Formula & Space group & System & Functional & Median heat-carrier MFP [nm] & Median group speed of heat-conducting phonon modes [km/s] & Median relaxation time of heat-carrying phonons [ps] \\
\hline
SrPtB2O6 & No. 148 & at 600 kelvin & DFT (r2SCAN) & 26 & 3.0 & 6.9 \\